DFT results

Formula & Space group & System & Functional & Remark & Result \\
\hline
amorphous HfO$_2$ surface with an OH density of 6.7 nm⁻² & - & reaction Mo(CO)6 → Mo(CO)5* + CO, surface cell area 1.19 nm² & r2SCAN+rVV10 & this method missed its lab check on barriers; one patch of a glass that a learned potential made & E$_{TS}$ − E$_{IS}$, with the adsorbed state as initial state (IS) 1.07 eV; transition-state level, with the zero of energy at the separated reactants 0.32 eV \\
Ni-Al compound NiAl & #221 & freestanding 1.82-nm-thick (110)-oriented thin film, 9 atomic layers thick, top surface covered by an ordered fluorine overlayer at 8.6 atoms nm⁻² & RPBE on rescaled r2SCAN geometries & this method missed its lab check on elements' work functions & average work function of the top and bottom surfaces 4.88 eV \\
amorphous SiOCN with 11 at.% H (Si$_{40}$O$_{40}$N$_{18}$C$_{10}$H$_{14}$ model) & - & reaction Si-C + H2O → Si-OH + H-C of one molecule with one Si-C bond, at one 1.88 Å bond picked as typical, with the attacked Si bonded to 2 O, 1 N and 1 C, and the leaving C to 2 H and 2 Si at angles of 106°, 106° and 129° to the bond, before the molecule comes & r2SCAN+rVV10 & the glass is a bond-switching model & Bader charge on Si at the site of attack 3.11 e; Bader effective charge of the departing C atom -1.49 e \\
a free-standing (101) film of 3 cation layers cut from anatase (I41/amd) TiO2 & - & bare & one-shot HSE06 on r2SCAN+rVV10 orbitals and geometries & this method missed its lab check; the k-mesh can miss a band edge & ionization energy from the bulk VBM averaged over both surfaces 8.45 eV \\